First-principles data

monoclinic Al2 Ge2 O7 in C2/m / DFT (r2SCAN) / minimum Ge–O interatomic distance 1.69 Å / minimum Al–O interatomic distance 1.87 Å
Te2SeO7 in Pmn21 / r2SCAN+SOC / valence-band spin splitting 1 meV / valence-band linear Rashba/Dresselhaus spin-splitting coefficient 0.05 eV Å / SOC-induced conduction-band spin splitting 15 meV
orthorhombic Fe2 Ni1 in Cmcm / DFT (r2SCAN) / Fermi-level DOS projected onto Fe 3d orbitals (per eV per Fe atom) 0.35 / Fermi-level DOS projected onto Ni 3d orbitals (per eV per Ni atom) 0.23
cubic plutonium monoarsenide in Fm-3m / r2SCAN+rVV10 / C11 183 GPa / C12 10.5 GPa / C44 30.1 GPa
orthorhombic Pd4 Pt3 V1 in Immm / DFT (r2SCAN) / occupation n_3d per V atom 3.7 / barycentre of the filled part of the V 3d band referenced to the Fermi energy -2.36 eV / occupation n_4d per Pd atom 9.3 / barycentre of the filled part of the Pd 4d band referenced to the Fermi energy -2.81 eV / occupation n_5d per Pt atom 8.9 / barycentre of the filled part of the Pt 5d band referenced to the Fermi energy -3.57 eV
tetragonal Ir2 Nb1 Ta1 in P4/mmm / DFT (r2SCAN) / CIELAB lightness L* 78 / color coordinate a* -3 / color parameter b* -6 / C* 7
monoclinic Br6 Cs2 H2 Hg1 in C2/m / r2SCAN+rVV10 / mean net atomic charge of Cs from Bader analysis 0.87 e / mean net atomic charge of Hg from Bader analysis 0.73 e / mean net atomic charge of H from Bader analysis 0.21 e / mean net atomic charge of Br from Bader analysis -0.48 e
orthorhombic Ge1 Pd1 U1 in Pnma / DFT (r2SCAN) / volume 20.1 Å^3/atom
YScZn in Pnma / DFT (r2SCAN) / CIELAB lightness L* 76 / color coordinate a* 1 / color parameter b* 0.00 / C* 1
orthorhombic uranium rhodium germanide in Pnma / DFT (r2SCAN) / mean net atomic charge of U from Bader analysis 1.48 e / mean net atomic charge of Rh from Bader analysis -1.01 e / mean net atomic charge of Ge from Bader analysis -0.47 e
BaMg3Pd2 in Cmcm / DFT (r2SCAN) / unsigned quadrupole coupling constant (QCC) of Pd 144 MHz / highest nuclear quadrupole resonance frequency of palladium 43.1 MHz
cubic Br2 Hg3 Po2 in I213 / r2SCAN+rVV10 / mean net atomic charge of Hg from Bader analysis 0.28 e / mean net atomic charge of Po from Bader analysis 0.21 e / mean net atomic charge of Br from Bader analysis -0.62 e